unmodified copper (111), ordered monolayer of the amine C8H19N (R-NH2 → RNH2*, R = octyl)
functional: r2SCAN+rVV10 on rev-vdW-DF2 geometries
remark: this kind of calculation missed its lab check; at one density or more, not every molecule is bonded to the surface
packing density with the lowest energy per molecule among 3.64, 4.55 and 5.21: 3.64 molecules/nm²

hydroxylated α-Al2O3(0001), with 15.3 bridging OH per nm², ordered monolayer of the silanetriol C12H28O3Si (O-H* + R-Si(OH)3 → O-Si(OH)2R* + H2O, R = dodecyl)
functional: rev-vdW-DF2
remark: this kind of calculation missed its lab check; the silanes aren't cross-linked
optimal packing density in terms of energy per molecule, comparing 3.41 and 5.11: 3.41 molecules/nm²

unmodified molybdenum (110), ordered monolayer of the carboxylic acid C13H26O2 (R-COOH → RCOO* + ½ H2, R = dodecyl)
functional: rev-vdW-DF2
remark: this kind of calculation missed its lab check; at one density or more, a carboxylate has bent over, and binds through its carbon too
packing density with the lowest energy per molecule among 3.58, 4.09 and 4.77: 3.58 molecules/nm²

anatase-type TiO2 with a clean exposed (101) plane, ordered monolayer of the amine C12H27N (R-NH2 → RNH2*, R = dodecyl)
functional: r2SCAN+rVV10 on rev-vdW-DF2 geometries
remark: this kind of calculation missed its lab check
packing density with the lowest energy per molecule among 2.58, 3.45 and 5.17: 2.58 molecules/nm²

bare monoclinic HfO2(001), ordered monolayer of the carboxylic acid C12H24O2 (R-COOH → RCOO* + H*, R = undecyl, H* on a surface anion)
functional: rev-vdW-DF2
remark: this kind of calculation missed its lab check; at one density or more, includes a rearrangement of the surface
optimal packing density in terms of energy per molecule, comparing 2.53 and 3.79: 2.53 molecules/nm²

unmodified ruthenium (0001), ordered monolayer of the phosphonic acid C6H7O3P (R-PO(OH)2 → RPO3* + H2, R = phenyl)
functional: BEEF-vdW on rev-vdW-DF2 geometries
remark: this kind of calculation missed its lab check
packing density with the lowest energy per molecule among 3.17, 3.97 and 4.54: 3.97 molecules/nm²

unmodified tungsten (110), ordered monolayer of the thiol C12H23F3S (R-SH → RS* + ½ H2, R = 12,12,12-trifluorododecyl)
functional: rev-vdW-DF2
remark: this kind of calculation missed its lab check
packing density with the lowest energy per molecule among 3.54, 4.04 and 4.72: 3.54 molecules/nm²

bare Cu2O(111), ordered monolayer of the amine C8H19N (R-NH2 → RNH2*, R = octyl)
functional: BEEF-vdW on rev-vdW-DF2 geometries
remark: this kind of calculation missed its lab check; a non-stoichiometric surface may be more stable; at one density or more, not every molecule is bonded to the surface; at one density or more, includes a rearrangement of the surface
optimal packing density in terms of energy per molecule, comparing 3.23 and 4.84: 3.23 molecules/nm²

unmodified silver (111), ordered monolayer of the phosphonic acid C18H39O3P (R-PO(OH)2 → RPO3H* + ½ H2, R = octadecyl)
functional: rev-vdW-DF2
remark: this kind of calculation missed its lab check
packing density with the lowest energy per molecule among 3.47, 3.97 and 4.63: 3.97 molecules/nm²

clean TiN(100) surface, ordered monolayer of the thiol C11H24S (R-SH → RS* + ½ H2, R = undecyl)
functional: optB88-vdW on rev-vdW-DF2 geometries
remark: this kind of calculation missed its lab check
packing density with the lowest energy per molecule among 3.2, 3.74 and 4.48: 4.48 molecules/nm²